- m-hafnium oxide, Zr-O pair (Zr(Hf)–Oᵢ), charge -1, spin 1/2, about C1 symmetry, nucleus: O with 3 Hf at 2.05 to 2.10 Å, 4.44 Å from the atom with the most spin: r²SCAN on HSE06 geometries (remark: this charge is never the stable one; in a test radical the isotropic part was over 25% off the all-electron value) ¹⁷O A_iso -6.55 MHz, axial component of the ¹⁷O hyperfine tensor, (A∥ − A_iso)/2 -3.77 MHz